DFT results

compound, space group, functional, remark, ΔHf [eV/atom]
tetragonal Ti4C3, I4/mmm, MS1, doubtful: it includes the strain energy of another functional's geometry, -0.80
rhombohedral Ca2CuAl3, R-3m, DFT-LDA, -, -0.34
cubic LuNbO4, F-43m, WC, -, -2.95
orthorhombic Hf3Rh6Zn2Ga, Immm, r2SCAN+rVV10, doubtful: it includes the strain energy of another functional's geometry, -0.94
rhombohedral Y3InS6, R3, SCAN+rVV10, -, -2.01
MgCd4ZnO6, Pm, HSE06 hybrid DFT, -, -1.31
orthorhombic IrB2, Pmmn, MACE-MPA-0 (machine-learned potential), doubtful: it relaxed to a cell whose proportions differ from the given one's by over 8%, -0.14
LiTlInNbTe4, I222, PET-OMat-S (machine-learned potential), -, -0.39